Computed values

orthorhombic TlOF in Fddd, orthorhombic | HSE | calculated energy gap: 0.65 eV
scheelite GdNbO4 | r2SCAN+rVV10 | largest local moment: 6.88 μ_B | magnetisation μ0M: 0.00 T | ferromagnetic stabilization energy relative to the lowest competing magnetic order: -1 meV per magnetic atom
osarsite (OsAsS) in P2_1/c, monoclinic | r²SCAN | E_form: -0.44 eV atom⁻¹
monoclinic V5O6 in C2/m, monoclinic | r2SCAN linear response | Weiss constant θ from linear-response Jij: -1015 K
tetragonal KBCl4 in I-42m, tetragonal | GGA-PBE | E_form: -1.38 eV atom⁻¹
orthorhombic Rb5Co2O7 in Fmm2, orthorhombic | r2SCAN+U | V/N: 22.0 A^3/atom
tetragonal Tl2HgSiTe4 in I-42m, tetragonal | r2SCAN+rVV10 | V/N: 31.4 A^3/atom
cubic RbNiFeF6 in F-43m, cubic | r²SCAN | E_form: -2.60 eV atom⁻¹